| Formula | Symmetry | Case | Method | Remark | Result |
|---|---|---|---|---|---|
| Mg4RhPd2Ag | R-3m, no. 166 | neutral missing Ag atom (V_Ag), periodic cell with 32 atoms | r²SCAN | - | average nearest-neighbor outward relaxation at the defect site -0.025 Å; displacement d_max of the most displaced host atom 0.097 Å |
| Sc4GaTe2Se | P2/m, no. 10 | neutral missing Te atom (V_Te) (site 1 of 2), periodic cell with 32 atoms | r²SCAN | - | average nearest-neighbor outward relaxation at the defect site -0.044 Å; displacement d_max of the most displaced host atom 0.049 Å |
| Y5RuIn4 | P4/mmm | neutral Y vacancy (site 2 of 3), 40-atom cell | r²SCAN | doubtful: the result may have an error that comes from the set-up or the analysis | average nearest-neighbor outward relaxation at the defect site -0.175 Å |
| TiNiGe | P4/nmm | neutral Ni vacancy, 24-atom cell | r²SCAN | - | average nearest-neighbor outward relaxation at the defect site -0.022 Å; displacement d_max of the most displaced host atom 0.100 Å |
| Co6AlGe | P4/mmm, no. 123 | neutral missing Co atom (V_Co) (site 2 of 3), periodic cell with 32 atoms | GGA-PBEsol | - | average nearest-neighbor outward relaxation at the defect site 0.023 Å; displacement d_max of the most displaced host atom 0.075 Å |
| Y3Ir2Pd | Cmmm | neutral Pd-on-Ir antisite, 24-atom cell | r²SCAN | - | average nearest-neighbor outward relaxation at the defect site 0.031 Å; displacement d_max of the most displaced host atom 0.035 Å |
| InGa3AlSb5 | P1, no. 1 | neutral Al antisite on the Ga site (Al_Ga) (site 1 of 3), periodic cell with 30 atoms | GGA-PBEsol | - | average nearest-neighbor outward relaxation at the defect site 0.012 Å; displacement d_max of the most displaced host atom 0.014 Å |
| Lu5Si3O | Fmmm, no. 69 | neutral missing Lu atom (V_Lu) (17-fold site), periodic cell with 36 atoms | r²SCAN | - | average nearest-neighbor outward relaxation at the defect site 0.179 Å; displacement d_max of the most displaced host atom 0.268 Å |
| ordered Ge2.5Si1.5C3 | P1, no. 1 | neutral Si antisite on the C site (Si_C) (site 4 of 6), periodic cell with 28 atoms | r²SCAN | - | average nearest-neighbor outward relaxation at the defect site 0.256 Å; displacement d_max of the most displaced host atom 0.416 Å |
| Y2FePt3Ge4 | P-4m2, no. 115 | neutral Fe antisite on the Ge site (Fe_Ge) (site 3 of 3), periodic cell with 30 atoms | GGA-PBEsol | doubtful | average nearest-neighbor outward relaxation at the defect site -0.050 Å; displacement d_max of the most displaced host atom 0.086 Å |
| Pd4CuIn | C2/m, no. 12 | neutral Cu antisite on the Pd site (Cu_Pd) (next to 2 Cu, 3 In and 7 Pd), periodic cell with 36 atoms | r²SCAN | - | average nearest-neighbor outward relaxation at the defect site -0.029 Å; displacement d_max of the most displaced host atom 0.130 Å |
| Pt5SSe8Te | P3m1, no. 156 | neutral missing Pt atom (V_Pt) (site 5 of 5), periodic cell with 45 atoms | r²SCAN+D3(BJ) | - | average nearest-neighbor outward relaxation at the defect site 0.010 Å; displacement d_max of the most displaced host atom 0.247 Å |
| Sb2OSSe | C2/m, no. 12 | neutral missing Se atom (V_Se), periodic cell with 30 atoms | r²SCAN+D3(BJ) | - | average nearest-neighbor outward relaxation at the defect site -0.208 Å; displacement d_max of the most displaced host atom 0.769 Å |
| InAl4P4Sb | R3m, no. 160 | neutral In antisite on the Al site (In_Al) (site 4 of 4), periodic cell with 40 atoms | r²SCAN | - | average nearest-neighbor outward relaxation at the defect site 0.128 Å; displacement d_max of the most displaced host atom 0.135 Å |
| ScAgGa | P-6m2, no. 187 | neutral Ag antisite on the Ga site (Ag_Ga), periodic cell with 36 atoms | r²SCAN | - | average nearest-neighbor outward relaxation at the defect site 0.078 Å; displacement d_max of the most displaced host atom 0.206 Å |
| AlB5P5As | Pm, no. 6 | neutral missing P atom (V_P) (site 3 of 5), periodic cell with 24 atoms | r²SCAN | doubtful: the cell, or its vacuum, may be too small for this result | average nearest-neighbor outward relaxation at the defect site 0.761 Å; displacement d_max of the most displaced host atom 0.927 Å |
| Pt2Ag3 | P2/m | neutral Ag vacancy (site 2 of 3), 30-atom cell | r²SCAN | - | average nearest-neighbor outward relaxation at the defect site -0.052 Å; displacement d_max of the most displaced host atom 0.220 Å |
| Sc4Zn3Si | R-3m | neutral Zn vacancy (next to 8 Sc and 6 Zn), 32-atom cell | r²SCAN | - | average nearest-neighbor outward relaxation at the defect site -0.039 Å; displacement d_max of the most displaced host atom 0.088 Å |
| Ag2In2GeO6 | C2/m | neutral O vacancy (4-fold site), 33-atom cell | r²SCAN | - | average nearest-neighbor outward relaxation at the defect site -0.172 Å; displacement d_max of the most displaced host atom 0.582 Å |
| FeNi6Ga | P4/mmm | neutral Fe-on-Ni antisite (next to 2 Fe, 2 Ga and 8 Ni), 32-atom cell | r²SCAN | - | average nearest-neighbor outward relaxation at the defect site 0.012 Å; displacement d_max of the most displaced host atom 0.036 Å |
| VTiCN | R3m, no. 160 | neutral missing N atom (Va_N) (next to 3 Ti and 3 V), periodic cell with 32 atoms | r²SCAN | - | average nearest-neighbor outward relaxation at the defect site 0.062 Å; displacement d_max of the most displaced host atom 0.093 Å |
| Y2NiAl8 | P4/mmm, no. 123 | neutral Ni antisite on the Al site (Ni_Al) (site 3 of 3), periodic cell with 33 atoms | r²SCAN | - | average nearest-neighbor outward relaxation at the defect site -0.067 Å; displacement d_max of the most displaced host atom 0.332 Å |
| Sr4SbTe3 | Pm-3m, no. 221 | neutral missing Te atom (V_Te), periodic cell with 32 atoms | r²SCAN | - | average nearest-neighbor outward relaxation at the defect site 0.185 Å; displacement d_max of the most displaced host atom 0.198 Å |
| ordered Zr0.8Ti0.2In | P4/mmm, no. 123 | neutral missing Zr atom (V_Zr) (site 2 of 2), periodic cell with 40 atoms | r²SCAN | - | average nearest-neighbor outward relaxation at the defect site -0.046 Å; displacement d_max of the most displaced host atom 0.092 Å |